Computed values

When a 2D slab of RuFeCl6 (#146) (1L) is calculated with PBE (remark: doubtful), the E_vac − EF is 6.26 eV.
When TiSnSe4 (P2/m) is calculated with LDA, the lowest Γ-point phonon frequency excluding acoustic modes (imaginary reported as negative) is 50.96 cm^-1.
We ran r2SCAN+D3(BJ) on a (010)-oriented surface of SnGeSiN4 (#11) (7.8-Å-thick slab) and found that its ionisation energy is 5.87 eV.
We ran rev-vdW-DF2 on ordered Sn0.25Ge0.75S0.375Se0.625 (#6) and found that its E_form is -0.34 eV per atom.
When a neutral silicon-site vacancy (V_Si) (next to 3 Mo, 5 Si and 2 W) in ordered W0.5Mo0.5Si2 (#12) (pure-element reservoirs, 36-atom supercell) is calculated with WC (remark: doubtful: it includes the strain energy of another functional's geometry), the formation energy is 2.92 eV.
We ran LDA on a 2D slab of HfSeTe (#156) (4 layers thick) (remark: doubtful) and found that its E_vac − EF is 5.05 eV.
When the (110) surface of GeBiTe2 (P2/m) (12.3 Å film) is calculated with PBEsol, the E_vac − EF is 4.14 eV.
When the (110) surface of Fe (Im-3m) is measured, the work function is 5.05 eV (bcc, single crystal, (110) face). When the (110) surface of bcc Fe (Im-3m) (8.0 Å film) is calculated with PBE, the E_vac − EF is 4.79 eV.
When a (0001)-oriented surface of hexagonal Na3Bi (#194) (4.8-Å-thick slab) is calculated with r2SCAN, the EA is 2.22 eV.
When an antimony-on-sulfur substitution (Sb_S) in a sheet of MoS2 (7.14% Sb substitution) is calculated with PBEsol, the height difference Δz between the highest and lowest atoms is 3.662 angstrom, the average of the 3 shortest interatomic distances from the doping site is 2.786 angstrom and the change in the in-plane area per atom is 0.250 %.
When Ag substituting for In in In (Fm-3m) (1 in 27) is calculated with PBE+D4 (remark: doubtful: it includes the strain energy of another functional's geometry), the substitution energy is 0.27 eV.
When a (11-20)-oriented surface of ordered CaSe0.5Te0.5 (#160) (4.7-Å-thick slab) is calculated with r2SCAN, the EA is 2.59 eV.
When LiSbSe2 (#11) is calculated with PET-OMat-S (machine-learned potential) (remark: doubtful), the bulk modulus B is 37 GPa.
When a neutral oxygen-site vacancy (V_O) (site 2 of 5) in ordered Mg0.4Zn0.6O (#160) (pure-element reservoirs, 30-atom supercell) is calculated with PBE, the formation energy is 5.32 eV.
We ran PBE on a (100)-oriented surface of ordered Hf0.5Ti0.5O2 (#51) (7.8-Å-thick slab) and found that its EA is 4.40 eV.
We ran PBEsol on Cd substituting for Ga (site 3 of 3) in InGa3P4 (R3m) (under +3% of biaxial strain in the (0001) plane ({111} on the underlying cubic axes), 1 in 12) and found that its unit-cell parameter a is 4.036 angstrom, its unit-cell edge length c is 38.15 angstrom, its average of the 4 shortest interatomic distances from the doping site is 2.524 angstrom and its relative variation of the volume per atom is 0.388 %.
When a 2D slab of Bi2Se3 is calculated with PBE+D3(BJ), the EA is 5.01 eV.
When neutral interstitial boron (B_i) in Co3NiSi8 (#65) (pure-element reservoirs, 24-atom supercell) is calculated with PBE, the formation energy is 2.63 eV.
We ran r2SCAN on the (001) surface of RuAs (Pnma) (12.7 Å film) and found that its surface formation energy is 1.55 J m-2.
We ran PBE on a (001)-oriented surface of FeB-type TiSi (#62) (7.5-Å-thick slab) and found that its E_vac − EF is 4.06 eV.
When Li2ZrWO6 (#146) is calculated with PBEsol, the theoretical widest gap in the density of states around EF is 3.260 eV and the theoretical E_LUMO − E_HOMO is 3.260 eV.
We ran PBEsol on KScBr4 (#65) (remark: doubtful) and found that its electron effective mass is 1.54 m₀.
When ordered SrHf0.5Ti0.5O3 (#225) is calculated with SevenNet-l3i5 (machine-learned potential), the cell volume per atom is 13.2 Å³/atom.
We ran WC on In4SbP3 (P-43m) and found that its cell volume per atom is 27.4 Å³/atom.
We ran PBE on a (11-20)-oriented surface of NiAs2O6 (#162) (9.7-Å-thick slab) and found that its average nearest-neighbor distance ⟨dNN⟩ is 1.832 angstrom, its distance between the top and bottom atomic planes of the slab is 9.369 angstrom and its closest atom–atom distance is 1.740 angstrom.
When a bismuth-on-lead substitution (Bi_Pb) in Pb2SnS3 (#164) (on 1 of 8 sublattice sites) is calculated with PET-OMat-S (machine-learned potential), the substitution energy is 0.80 eV.
When Sn2HfGeN4 (#8) is calculated with PBEsol, the GH is 49.91 GPa, the Young's modulus (Voigt–Reuss–Hill average) is 127.4 GPa and the Poisson's ratio from the Hill-averaged bulk and shear moduli is 0.277.
When a (110)-oriented surface of Ti2CuAl (#47) (6.9-Å-thick slab) is calculated with rev-vdW-DF2, the surface formation energy is 1.94 J m-2.
When a sulfur-on-arsenic substitution (S_As) in SrCu4As2 (#166) (7.14% S substitution) is calculated with r2SCAN, the DOS within ~0.4 eV of EF is 0.201 states/eV per atom.
We ran r2SCAN on SrHfSi3O9 (P-6c2) and found that its cell volume per atom is 13.6 Å³/atom.
We ran PBE on Hf2ZrSnO8 (#121) (remark: doubtful: the cell and its end members may not have kept one structure) and found that its formation energy referenced to the I-42m phases of Hf3ZrO8 and ZrSn3O8 is -5.591 meV/atom.
When a neutral sulfur interstitial (S_i) in MoReS2Se2 (#1) (supercell size: 24 atoms) is calculated with PBE+D3(BJ) (remark: doubtful: the cells may differ in a second way, such as a distortion that only some of them made, so their differences needn't come from the stated change), the maximum host-atom displacement Δr_max is 0.420 angstrom.